crystal & symmetry & method & volumetric cohesive energy from auxiliary-field quantum Monte Carlo [eV/Å³] \\
\hline
LiPN$_2$ & Pna2$_1$ & derived from r2SCAN and from AFQMC on cohesion (with the RPA's size correction) & 0.501 \\
Be$_5$BO$_5$N & P3m1 & derived from r2SCAN and from AFQMC on cohesion (with the RPA's size correction) & 0.932 \\